Computed values

| compound | space group | theory | net moment [μB/atom] |
|---|---|---|---|
| MgAg₅Au₄ | No. 2 | r2SCAN | 0.00 |
| Zr₅Zn₄ | No. 193 | r2SCAN | 0.00 |